First-principles data

crystal	functional	remark	rate constant k(25 °C) per path for descent of the step by the exchange mechanism [s⁻¹]	rate constant k(100 °C) per path for descent of the step by the exchange mechanism [s⁻¹]	rate constant k(250 °C) per path for descent of the step by the exchange mechanism [s⁻¹]	rate constant k(400 °C) per path for descent of the step by the exchange mechanism [s⁻¹]
single Sb atom adsorbed at a close-packed step of Mo(110)	transition-state theory on RPBE with r2SCAN+rVV10's prefactor	the same calculation in r2SCAN+rVV10 missed its lab check on barriers; the prefactor is assumed, and may be tenfold off	9.3e-05	0.18	960	110000
single Cu adatom at an A step (with a square microfacet) of fcc Co(111)	transition-state theory on RPBE	the same calculation in r2SCAN+rVV10 missed its lab check on barriers; the prefactor is assumed, and may be tenfold off	920	67000	8.7e+06	1.3e+08